crystal  symmetry  theory  result
In2S3  R-3m  LDA  arithmetic mean of the Voigt and Reuss shear moduli 26.60 GPa; Hill Young's modulus E_H 67.13 GPa; elastic tensor component C11 125.4 GPa; elastic tensor component C12 46.14 GPa; elastic tensor component C13 24.83 GPa; elastic tensor component C33 44.73 GPa
Ga4Sb3Bi  Cc  PET-OMat-S+D3(BJ) (machine-learned potential)  arithmetic mean of the Voigt and Reuss shear moduli 25.44 GPa; Hill Young's modulus E_H 64.61 GPa; largest normal-mode wavenumber at the simulation cell's Brillouin-zone center 215.0 1/cm; relative energy E_rel (reference: Pm ordering) -0.128 meV atom⁻¹
MgZnGe2O6  R3  GGA-PBEsol  arithmetic mean of the Voigt and Reuss shear moduli 81.33 GPa; Hill Young's modulus E_H 211.9 GPa; elastic tensor component C11 355.2 GPa; elastic tensor component C12 147.5 GPa; elastic tensor component C13 90.59 GPa
Pt2NBr  P-4m2  optB88-vdW  arithmetic mean of the Voigt and Reuss shear moduli 27.21 GPa; Hill Young's modulus E_H 75.62 GPa; elastic tensor component C11 168.7 GPa; elastic tensor component C12 54.52 GPa; elastic tensor component C13 98.80 GPa; elastic tensor component C33 223.3 GPa